Calculated properties

| Formula | Case | Functional | Remark | A$_{iso}$(¹⁷O) [MHz] | Smallest-magnitude principal value of the ¹⁷O hyperfine tensor [MHz] | Principal value of A(¹⁷O) with the second-largest magnitude [MHz] | Principal ¹⁷O hyperfine coupling constant of largest magnitude [MHz] |
|---|---|---|---|---|---|---|---|
| amorphous InGaZnO4 | O atom (neighbours Ga at 1.86 Å (which has 3 O), In at 2.18 Å (5 O), In at 2.19 Å (5 O); 3.08 Å from the defect) at an O vacancy (charge +1; the missing O was bonded to 1 In, 1 Ga and 1 Zn; nearest metals Ga at 1.7 Å, Zn at 2.1 Å, In at 2.4 Å, Zn at 3.0 Å and Ga at 3.5 Å) | HSE06 on r2SCAN geometries | not checked against measurements; a learned potential made the glass; this form is never the stable one in HSE06 | -56.1 | -44.9 | -45.2 | -78.1 |
| amorphous Ga$_2$O$_3$ | O atom (neighbours Ga at 1.90 Å (which has 4 O), Ga at 1.99 Å (4 O), Ga at 2.08 Å (6 O), Ga at 2.09 Å (5 O); 2.26 Å from the defect) at an O vacancy (charge +1; the missing O was bonded to 3 Ga; nearest metals Ga at 1.7 Å, Ga at 1.9 Å, Ga at 2.0 Å, Ga at 3.1 Å and Ga at 3.4 Å) | HSE06 on r2SCAN geometries | not checked against measurements; a learned potential made the glass; this form is never the stable one in HSE06 | -148 | -129 | -129 | -187 |